Calculated properties

compound & space group & system & method & E_f [eV per atom] \\
\hline
Br2I2Nb & Immm, No. 71 & - & r2SCAN+rVV10 & -0.84 \\
NbPt5 & Cmmm, No. 65 & - & r2SCAN meta-GGA & -0.52 \\
CaMnSb2 & P4/nmm, No. 129 & - & r2SCAN meta-GGA & -0.69 \\
BaCd2O3 & Imm2, No. 44 & - & r2SCAN meta-GGA & -1.77 \\
MnS4Zn3 & P3m1, No. 156 & - & r2SCAN meta-GGA & -1.01 \\
AgGaMgTe3 & Cm, No. 8 & - & r2SCAN+rVV10 & -0.51 \\
SrFeSbO5 & Pbam & - & r2SCAN+U & -2.13 \\
MgCdZn2Se4 & I-42m & - & r2SCAN meta-GGA & -0.97 \\
ScInTe3 & Cmc21 & - & r2SCAN meta-GGA & -0.93 \\
Ga3LaSr & Cmcm, No. 63 & spin-paired calculation & r2SCAN+rVV10 & -0.62 \\
CrB4 & Pnnm & - & r2SCAN meta-GGA & -0.27 \\
Ga11S16 & P-4m2 & - & r2SCAN meta-GGA & -0.68 \\